| compound | space group | theory | permittivity at 633 nm (ε1) | permittivity at 633 nm (ε2) |
|---|---|---|---|---|
| tetragonal PtIr3Y2Si4 | P-4m2, #115 | DFT (r2SCAN) | -4.0 | 17 |
| Ca2Ni4Sb3As | P-4m2 | DFT (r2SCAN) | -3.2 | 8.6 |